Computed values

Arsenic on the aluminum sublattice at the γus configuration for (111) slip by 1/6[11-2] in cubic Al (space group No. 225) was studied in PBEsol on r²SCAN geometries (remark: not checked against measurements), where its segregation energy at the site closest to the fault plane (negative = bound) equals -0.137 eV.